DFT results

* monoclinic NaSi<sub>2</sub>O<sub>4</sub>(OH) in Cc: DFT (r2SCAN) enthalpy of formation -2.5 eV/atom